Simulation summary

Compound, Space group, Method, Result
BaIn2PbO6, R-3, r2SCAN+rVV10, average volume per atom 17.3 Å³ per atom
Pt2CoNi, C2/m, DFT (r2SCAN), mass density 15.66 g cm⁻³; average nearest-neighbor distance 2.632 Å; cell length a 8.641 Å; unit-cell edge length b 2.703 Å; length of lattice vector c 4.684 Å; conventional unit cell angle β 100.2 degrees